First-principles data

Sr2Ga3 [Fdd2]; PET-OMat-S (machine-learned potential) (remark: without LO-TO splitting); highest phonon wavenumber at q = 0 (without LO–TO splitting) 164 cm^-1
Cd2GeAs4 [Pnma]; r2SCAN+SOC (remark: doubtful: it includes the strain energy of another functional's geometry); ΔH_f -0.2 eV atom⁻¹